DFT results

interstitial H near the interfaces of SiO2 on 4H-SiC(0001) and (000-1), 7.0 Å into the 4H-SiC from interface 2, the C face, (000-1), of 4H-SiC against SiO2, bonded to 1 C + 1 Si at charge +1, bonded to 4 Si at charge -1; DFT-HSE06 (remark: one site in one model; a metastable level; this method missed its lab check); vertical (0 → -1) level relative to the valence band maximum of 4H-SiC 1.69 eV; relaxation energy after the vertical transition from charge 0 to -1 0.59 eV; vertical (-1 → 0) level relative to the valence band maximum of 4H-SiC 0.55 eV; relaxation energy after the vertical transition from charge -1 to 0 0.55 eV; mass-weighted displacement ΔQ between charge states 0 and -1 1.0 amu^½ Å
low-density a-InGaZnO4 model with ρ = 5.24 g·cm⁻³, In atom (neighbours O at 2.05, 2.07, 2.08, 2.10 and 2.30 Å; nearest metal In at 3.39 Å; 5.14 Å from the defect) at an O vacancy (charge +1; the missing O was bonded to 2 In and 1 Ga; nearest metals In at 1.9 Å, In at 2.0 Å, Ga at 2.1 Å, Ga at 2.9 Å and In at 3.5 Å); HSE06 on r²SCAN geometries (remark: a learned potential made the glass; this form is never the stable one in HSE06); s contribution to the local spin moment in the PAW sphere 0.003 electrons; np↑ − np↓ within the atomic PAW sphere 0.003 electrons; local d spin magnetization in the PAW sphere 0.001 electrons
SiCl2SiCl3/NiSi(111) with mixed Ni/Si termination; r²SCAN+rVV10//rev-vdW-DF2 (remark: the same calculation in rev-vdW-DF2 missed its lab check); ΔE_form with HCl, SiH4 and H2 gases as the energy reference -5.53 eV
formation of [Ga(CH4N2O)(H2O)5]³⁺ from [Ga(H2O)6]³⁺ and CH4N2O in water with loss of H2O, ligand, in any protonation state: urea; r²SCAN-D4/SMD//B3LYP-D4 with 12 explicit outer waters (remark: the same calculation in ωB97M-V/SMD missed its lab check; the method's mean absolute error on like measurements is 1.9 log units); log₁₀ K_bind (25 °C) -0.4
initially bare TiN(100), after adsorbing 16.8 Cl per nm², removal of one surface atom as TiCl3(g), 0.71 nm² cell; rev-vdW-DF2//r²SCAN+rVV10 (remark: not checked against measurements; a rebuilt layer, which a real surface needn't reach; an upper bound; the slab may be too thin); removal energy at the easiest site found, with any ligands taken from the surface 1.95 eV
near-interfacial V_O defect with one S atom added, a-SiO2 on a-InGaZnO4, 1.2 Å into the a-InGaZnO4 from interface 2; DFT-r2SCAN (remark: one site in one model; not checked against measurements); detachment energy of sulfur as a free atom, with the charge state staying at 0 5.02 eV; dissociation energy for release of a free S atom, EF = E_CBM of a-InGaZnO4 5.02 eV
splitting of chemisorbed NH3 into adsorbed NH2 and a hydrogen adatom on Al-terminated RuAl(100); r²SCAN+rVV10//rev-vdW-DF2 (remark: the same calculation in rev-vdW-DF2 missed its lab check); barrier height from the adsorbed reactant to the transition state 1.09 eV; transition-state level on the energy profile, with the gas-phase reactant as zero 0.09 eV
amorphous In-Zn-O with In:Zn = 1:1, O atom (neighbours Zn at 2.00 Å (which has 3 O), Zn at 2.02 Å (5 O), In at 2.06 Å (5 O), In at 2.14 Å (5 O); 2.75 Å from the defect) at an O vacancy holding one H (charge +1; as H on metal; the missing O was bonded to 3 In and 1 Zn; nearest metals Zn at 1.9 Å, In at 2.2 Å, In at 2.6 Å, In at 2.7 Å and Zn at 2.7 Å); HSE06 ΔSCF on r²SCAN geometries (remark: not checked against measurements; a learned potential made the glass; without the cell's charged background, about 0.2 eV higher per unit of positive charge); O 1s XPS binding energy shift vs. the mean over O atoms in the defect-free film 0.31 eV
tetragonal P42/nmc ZrO2, on a (111) polar-phase template at +2% epitaxial strain, each phase in its own minimum-energy orientation; DFT-PBEsol (remark: the same calculation in r2SCAN+rVV10 missed its lab check; functionals disagree widely); one third of the trace of the static dielectric tensor at fixed strain 80.3; static relative permittivity perpendicular to the film plane, strain held fixed, 4-fold axis inclined about 55° to the normal 34.2; lowest principal low-frequency permittivity at constant strain, electronic plus ionic 18.6; intermediate principal static dielectric constant at constant strain 45.3; highest principal static k value at fixed strain 177.0
I in place of one Si atom 4.2 Å below the Si-terminated TaSi2(10-12) surface; BEEF-vdW on rescaled rev-vdW-DF2 geometries (remark: the same calculation in rev-vdW-DF2 missed its lab check on pure metals); substitution energy of I for Si (I referenced to gas-phase HI minus ½ H2, Si to solid Si) 4.03 eV
the gas-phase addition MoO2F2 + BCl3 → MoO(BCl2O)ClF2; ωB97M-V//ωB97X-D3(BJ) (remark: not checked against measurements; a lower saddle may exist); enthalpy of activation at 298 K (singlet pathway, from separated reactants) 12.5 kJ mol⁻¹
Cl-terminated Si0.5Ge0.5(100)-(2×1) surface with one Cl per dimer atom, etch step (*Si)GeCl3 → *SiCl + GeCl2(g) (GeCl2 leaving; once the site has reacted with 2 Cl2), initial bond lengths at one Ge site: Ge–Cl 2.17, 2.17, 2.17 Å, Ge–Si 2.52 Å, cell area 1.22 nm²; HSE06-D3(BJ)//r²SCAN+rVV10 with a ωB97M-V cluster correction (remark: r2SCAN+rVV10 missed its lab check on desorption; includes the strain of a crowded layer; one random arrangement of the alloy); reaction energy with the separated products as the final state -0.31 eV; product desorption energy 0.45 eV
splitting of Mo(PF3)6* into Mo(PF3)5* and PF3* on the Mo3Si(110) surface with silicon as the outermost layer; harmonic transition-state theory on RPBE//rev-vdW-DF2 (remark: the reactant is unbound in this method, so this means little); log10(kf/s⁻¹) at 200 °C -2.7; log10(kf/s⁻¹) at 300 °C 0.1; log10(kf/s⁻¹) at 400 °C 2.1
β-ZrF4(100), reaction Zr(acac)2* + F* + Sn(acac)2(g) → Zr(acac)3* + SnF(acac)(g) at a top Zr atom (originally bonded to 6 F), 1.54 nm² cell; r²SCAN+rVV10 (remark: not checked against measurements; a state may be metastable; crowded by its periodic images); energy change on ligand uptake 0.05 eV
zinc-blende GaP in F-43m, vacancy of P, charge 0, spin 1/2, about Cs symmetry, nucleus: Ga with 3 P at 2.39 to 2.49 Å, 3.59 Å from the atom with the most spin; PBEsol on HSE06 geometries (remark: this charge is never the stable one); Voronoi spin population of the atom 0.061 electrons
HfZrO4 in Pc, vacancy of Zr, polar orthorhombic phase, Hf and Zr in alternate (001) planes, charge -1, spin 1/2, about C1 symmetry, nucleus: Zr with 7 O at 2.09 to 2.32 Å, 2.98 Å from the atom with the most spin; PBEsol on HSE06 geometries (remark: the state is in doubt; the isotropic part is numerically unsure by about 3 MHz; the isotropic part lacks core polarization); ⁹¹Zr Fermi contact term A_iso -20.1 MHz
a shorted capacitor of wurtzite AlN (0001) between NbO2-ended SrNbO3(001) electrodes, 8 cation planes thick, cubic perovskite SrNbO3 strained to fit the film, abrupt single-domain model; r²SCAN+rVV10 (remark: this method missed its lab check; the electrode is strained by up to 5.7%; an electrode reconstructed; includes any change in the interface's bonding); Φn(P away from electrode) − Φn(P toward electrode) 0.40 eV; electron barrier change ΔΦn upon switching, scaled to the thick-film limit (polarization away from the electrode minus toward it) 0.41 eV; effective screening length 0.013 Å
Nb2PdS6 in C2/m, r2SCAN structure, axes b < c < a; r²SCAN + spin-orbit coupling (remark: without dispersion, so weakly bound layers or chains may lie too far apart; it has a gap, or nearly one, in some functional, so may be no metal); average Fermi velocity 3.77 ×10⁵ m/s
bare Co(0001) surface, reaction Ru(EtCp)2 → C14H17Ru* + H* (by C-H scission; Ru(EtCp)2 = bis(ethylcyclopentadienyl)ruthenium) at a full inhibitor layer of aniline (bound by aniline → C6H6N* + ½ H2; 2.0 per nm²), in-plane cell area 1.47 nm², pressure of the gas 10 Pa; transition-state theory on r²SCAN+rVV10 (remark: not checked against measurements; the inhibitors move aside, over an unknown barrier; with estimated vibrations); Arrhenius activation energy of the reaction from the adsorbed state at 250 °C 1.17 eV; log10 of the prefactor of the reaction from the adsorbed state in s⁻¹ at 250 °C 13.1; log10 of the surface reaction rate constant relative to the adsorbed state, k in s⁻¹, T = 250 °C 1.8; log10(k_rev/s⁻¹) at 250 °C -0.9; log10 γ (γ = reaction probability per collision) at 250 °C -9.1
the gas-phase reaction ZnH(NHtBu) → ZnH + NHtBu; PBE0-D3(BJ); Zn-N bond length to the leaving ligand in the reactant 1.801 Å; cumulative Wiberg-Mayer bond order of the leaving ligand to the remaining fragment 0.47; relaxed bond force constant k_relaxed for the bond that dissociates 351 N/m; sum of Bader atomic charges over the leaving ligand in the reactant -0.54 e; vertical electronic dissociation energy (unrelaxed fragments) 334 kJ mol⁻¹
SiH4 adsorbed on bare wurtzite ZnO(10-10), coverage 0.75 per nm², intact; r²SCAN+rVV10 (remark: at best metastable, as a reacted form is lower in r2SCAN+rVV10); deformation energy of the surface 0.07 eV; adsorbate deformation energy 0.04 eV; E_int between the deformed adsorbate and surface -0.64 eV; E_ads,nl (nonlocal dispersion part of the adsorption energy) -0.17 eV; ΔZPE of adsorption 0.05 eV; maximum harmonic frequency of the adsorbate 2280 1/cm
gas-phase ion-pair formation e⁻ + CdMe2 → CdMe⁺ + CH3⁻ + e⁻; ωB97M-V//ωB97X-D3(BJ) (remark: not checked against measurements); Eth (thermochemical, 0 K) 9.70 eV
Ag in Fm-3m, In-Zn pair (In on Ag's site and Zn on Ag's site), 108-site supercell, 3.01 Å apart, on lattice sites 2.90 Å apart, sharing 4 host neighbours; DFT-r2SCAN (remark: this method missed its lab check on indium's pairs in Cu and Ag); pair binding energy (positive when binding is favorable) -0.030 eV
the reaction 3 Al(CH3CH(CH2)CH3)3(g) + 1/3 [CuCl]3(g) → CuAl2(s) + Al(CH3CH(CH2)CH3)2Cl(g) + 7 CH3C(CH2)CH3(g) + 7/2 H2(g); optB88-vdW//rev-vdW-DF2 (remark: this method missed its lab check, putting depositions too far uphill); reaction energy (electronic) 3.24 eV; reaction Gibbs energy at 200 °C with all gaseous species at partial pressures of 1 bar -3.50 eV; reaction Gibbs energy at 300 °C with all gaseous species at partial pressures of 1 bar -4.69 eV; reaction Gibbs energy at 400 °C with all gaseous species at partial pressures of 1 bar -5.89 eV
single Mo adatom on a free-standing pristine 1H-WS2 monolayer; HSE06+rVV10 on r²SCAN+rVV10 geometries (remark: not checked against measurements; assumes that the spin changes freely); through-plane migration barrier across the sheet from the landing site 2.86 eV
amorphous mixed oxide of indium, gallium and zinc in the atomic proportions 2:1:3, Zn atom (with a share of the trapped electrons; neighbours O at 2.04, 2.04 and 2.07 Å; nearest metal Zn at 2.43 Å; 3.61 Å from the defect) at interstitial H (charge -1; as a hydroxyl; nearest metals Zn at 2.3 Å, Zn at 2.4 Å, Zn at 2.5 Å, In at 2.5 Å and Zn at 2.7 Å); DFT-r2SCAN (remark: not checked against measurements; a learned potential made the glass; it may ionize in a larger cell; metals trap two of the electrons, and in HSE06 such forms are almost never as stable as charge +1; includes a lasting rearrangement of the glass; without the cell's charged background, about 0.2 eV higher per unit of positive charge; with the core hole its sign may differ); Zn 1s BE shift (initial state only) vs. mean Zn BE of the defect-free film 0.21 eV; initial-state zinc 1s core-electron binding energy minus that of the same atom without the defect 0.64 eV
the aqueous half-reaction [Pt(OH)3(H2O)3]⁺ + 2 e⁻ ⇌ [Pt(OH)3(H2O)]⁻ + 2 H2O; PBE0-D3(BJ)/SMD//B3LYP-D4 with 12 explicit outer waters (remark: the method's mean absolute error on like measurements is 0.19 V); standard half-cell reduction potential versus SHE 0.60 V
Hf0.5Zr0.5O2 (Pca2₁), (101) film, -1% biaxial strain, Hf16Zr16O64 SQS cell, single domain, axis 1 = long axis, axis 3 ∥ P (fluorite reference); r²SCAN+rVV10 (remark: not checked against measurements); C11 418 GPa; C22 401 GPa; C33 392 GPa; C23 134 GPa; C13 125 GPa; C12 170 GPa
silicon (100)-(2×1) with a single hydrogen on each dimer atom, etch step (*Si)2(*SiH)Si(OH) + H2O(g) + NH3(g) → (*Si)2Si(OH)2 + *SiH2 + NH3(g) (H2O breaking the Si-Si dimer bond, with NH3 as the proton's relay), 1.18 nm² supercell; r²SCAN+rVV10 (remark: the saddle covers only part of the step); lower-bound estimate of the imaginary harmonic frequency at the transition state 43 1/cm
pair of neutral Mn and Br atoms in vacuum, state: lowest found, energy reference: free atoms; scalar-relativistic CCSD(T) (remark: not checked against measurements; less sure, as one determinant describes the pair poorly); E_int at R = 1 Å 112.4 eV; E_int at R = 1.6 Å 6.165 eV; E_int at R = 1.8 Å 0.841 eV
the reaction cyclo[C(CHC)CCCHCH]* → cyclo[CCCCHCH]* + CHC* on Ru(10-15); RPBE//rev-vdW-DF2 (remark: not checked against measurements); ΔEr (each adsorbed species calculated separately) 0.03 eV
4-methylamino-3-penten-2-one adsorbed on α-cristobalite SiO2(101) with 4.9 single silanols per nm², molecular adsorbate, areal density 0.61 nm⁻²; ωB97M-V//r²SCAN+rVV10 (remark: the same calculation in r2SCAN+rVV10 missed its lab check); adsorption energy E_ads (negative = exothermic) -1.24 eV